Calculated properties

Crystal & Space group & Case & Functional & Remark & Result \\
\hline
m-HfO$_2$ & - & N-Zr pair (NO–ZrHf), charge 0, spin 1/2, on the O site with 3 Hf at a mean 2.08 Å, about C1 symmetry, nucleus: O with 3 Hf at 2.14 to 2.26 Å and 1 Zr at 2.25 Å, 2.97 Å from the atom with the most spin & HSE06 & this charge is never the stable one & p-orbital spin population in the atom's PAW sphere 0.011 electrons \\
substitutional Si on the C site near the SiO$_2$/4H-SiC(1-100) interface & - & 0.2 Å into the amorphous SiO2 from interface 2, at a site bonded to 1 O + 3 Si & HSE06 & one site in one model; one charge is only metastable; this method missed its lab check & 0/-1 trap level above the valence band edge of 4H-SiC 3.51 eV; 0/-1 transition level below the CBM of 4H-SiC -0.38 eV; E$_t$ − E$_v$ (0/-1), a-SiO$_2$ 6.01 eV; CTL (0/-1) depth below the a-SiO$_2$ CBM 1.46 eV; -1/-2 trap level above the valence band edge of 4H-SiC 3.87 eV; -1/-2 transition level below the CBM of 4H-SiC -0.73 eV \\
WO$_3$ & P2$_1$/c & Sr-on-W substitution (SrW) & HSE06 & - & minimum Sr–O interatomic distance in charge state -2 2.28 angstrom; displacement of Sr from the lattice site in charge state -2 0.36 angstrom; minimum Sr–O interatomic distance in charge state -4 2.26 angstrom; displacement of Sr from the lattice site in charge state -4 0.16 angstrom \\
cleavage of the Cd–S bond by HF in water for the Cd(OH)(H$_2$O)$_2$-SH cluster model of CdS & - & 3 further explicit waters, etchant at 1 mol/L, a path on which the metal first binds the new group & PBE0-D3(BJ)/SMD//B3LYP-D4 & this method missed its lab check; the change with temperature is unreliable; the metal has fewer neighbors than in many solids, so may react far more easily than its film; the metal may hold too few waters; ωB97M-V's barriers on metals are below measured ones & log10 of the reaction rate per bond in 1/s from the Eyring equation at 80 °C with 1 M etchant 2.7 \\